DFT results

Task: estimate the revTPSS result for AlZnAgSe3 (Cm, No. 8) (ordered Cm structure with 57% unlike-atom pairs) (remark: doubtful: it includes the strain energy of another functional's geometry).
Answer: energy per atom referenced to the Cm-ordered phase with 71% unlike pairs 10.39 meV per atom

Q: What does PBEsol give for InHgAgTe3 (Cm, No. 8) (ordered Cm structure with 57% unlike-atom pairs)?
A: The energy per atom referenced to the Cm-ordered phase with 71% unlike pairs is 11.51 meV per atom.